DFT results

cubic PbSiO₃ (space group Pm3̄m, cubic) was studied in r2SCAN, where its formation energy equals -2.00 eV/atom. Experiment gives PbSiO3 (alamosite, P2/c) a formation enthalpy of -273.83 kcal/mol.
MgSnSSe (space group R3m) was studied in rSCAN (remark: doubtful: it includes the strain energy of another functional's geometry), where its formation energy equals -0.91 eV/atom.